{"compound": "boron nitride (BN)", "space_group": "P-6m2", "method": "GLLB-SC", "remark": "doubtful", "hole conductivity effective mass (directional harmonic mean) [m_0]": 1.581}
{"compound": "MgCdZn4S4Se2", "space_group": "C222", "method": "DFT (PBE)", "hole conductivity effective mass (directional harmonic mean) [m_0]": 0.359, "ΔE_mix vs. I-4m2 MgZn2S2Se and I-4m2 CdZn2S2Se [meV atom⁻¹]": -0.018}
{"compound": "Ga4Se3S", "space_group": "Cm", "system": "sheet, 1-layer", "method": "r2SCAN+D3(BJ)", "remark": "doubtful", "hole conductivity effective mass (directional harmonic mean) [m_0]": 3.009}
{"compound": "zirconium molybdate (ZrMo2O8)", "space_group": "P-3m1", "method": "r2SCAN+D3(BJ)", "hole conductivity effective mass (directional harmonic mean) [m_0]": 2.854}
{"compound": "W3S4Se2", "space_group": "Cm", "system": "sheet, 1 layer", "method": "DFT-LDA", "hole conductivity effective mass (directional harmonic mean) [m_0]": 0.456}
{"compound": "LaLuAl2O6", "space_group": "Imm2", "method": "DFT (PBEsol)", "remark": "doubtful", "hole conductivity effective mass (directional harmonic mean) [m_0]": 0.978}
{"compound": "In4GaP5", "space_group": "R3m", "method": "PBE+D3(BJ)", "hole conductivity effective mass (directional harmonic mean) [m_0]": 0.104}
{"compound": "Ba3SrTaNbO9", "space_group": "P3m1", "method": "PW91", "remark": "doubtful", "hole conductivity effective mass (directional harmonic mean) [m_0]": 1.902}
{"compound": "K2Li2HfTiN4", "space_group": "I-42m", "method": "DFT (PBEsol)", "hole conductivity effective mass (directional harmonic mean) [m_0]": 1.009, "Hill shear modulus [GPa]": 25.21, "Young's modulus E in the Hill approximation [GPa]": 67.13, "frequency of the highest optical mode at Γ in the computed cell [cm⁻¹]": 750.8, "ν_VRH": 0.332}
{"compound": "Mg2CdZnS4", "space_group": "Pm", "method": "DFT-LDA", "hole conductivity effective mass (directional harmonic mean) [m_0]": 0.634}
{"compound": "In2SeS", "space_group": "P-3m1", "method": "PBE+D3(BJ)", "hole conductivity effective mass (directional harmonic mean) [m_0]": 0.182, "Hill shear modulus [GPa]": 15.12, "Young's modulus E in the Hill approximation [GPa]": 38.54, "elastic constant C11 [GPa]": 67.25, "elastic constant C12 [GPa]": 22.40}
{"compound": "TaNbSb2O10", "space_group": "P1", "method": "DFT (PBE)", "remark": "doubtful", "hole conductivity effective mass (directional harmonic mean) [m_0]": 3.500}
{"compound": "Cs3RbSe6", "space_group": "Cm", "method": "DFT (PBE)", "hole conductivity effective mass (directional harmonic mean) [m_0]": 2.291, "ΔE_mix vs. Cmc21 Rb2Se3 and Cmc21 Cs2Se3 [meV atom⁻¹]": 5.551}
{"compound": "In2GeSiO7", "space_group": "Cm", "method": "DFT (PBEsol)", "remark": "doubtful", "hole conductivity effective mass (directional harmonic mean) [m_0]": 2.304}
{"compound": "Zn3MoN4", "space_group": "Pmn21", "method": "DFT (PBEsol)", "hole conductivity effective mass (directional harmonic mean) [m_0]": 1.454}
{"compound": "Zn2ZrTiO6", "space_group": "C2/m", "method": "DFT (PBE)", "hole conductivity effective mass (directional harmonic mean) [m_0]": 0.892, "Hill shear modulus [GPa]": 67.16, "Young's modulus E in the Hill approximation [GPa]": 172.0, "frequency of the highest optical mode at Γ in the computed cell [cm⁻¹]": 730.6}
{"compound": "GeP", "space_group": "C2/m", "method": "PBE+D3", "hole conductivity effective mass (directional harmonic mean) [m_0]": 0.182}
{"compound": "2H-molybdenum ditelluride", "system": "sheet, 1-layer", "method": "rev-vdW-DF2", "hole conductivity effective mass (directional harmonic mean) [m_0]": 0.684}
{"compound": "Zn5SSe3Te", "space_group": "Imm2", "method": "DFT (PBE)", "remark": "doubtful", "hole conductivity effective mass (directional harmonic mean) [m_0]": 0.289}
{"compound": "ZrSi2GeO8", "space_group": "P2/m", "method": "DFT (PBE)", "hole conductivity effective mass (directional harmonic mean) [m_0]": 1.654, "Hill shear modulus [GPa]": 137.4, "Young's modulus E in the Hill approximation [GPa]": 343.7, "frequency of the highest optical mode at Γ in the computed cell [cm⁻¹]": 874.3, "ΔE_mix vs. P2/m ZrGe3O8 and P2/m ZrSi3O8 [meV atom⁻¹]": 10.43}
{"compound": "Ga3Al5Sb2As6", "space_group": "Cm", "method": "PBE+D3", "hole conductivity effective mass (directional harmonic mean) [m_0]": 0.155}
{"compound": "InGaSeTe", "space_group": "C2", "method": "DFT (PBE)", "hole conductivity effective mass (directional harmonic mean) [m_0]": 0.450}
{"compound": "MgCdAlIn3S8", "space_group": "R3m", "method": "DFT (PBE)", "remark": "doubtful", "hole conductivity effective mass (directional harmonic mean) [m_0]": 0.840}
{"compound": "PtPdSe2S2", "space_group": "P21/c", "method": "DFT (PBE)", "remark": "doubtful: the gap is so narrow that the bands may be inverted", "hole conductivity effective mass (directional harmonic mean) [m_0]": 0.537}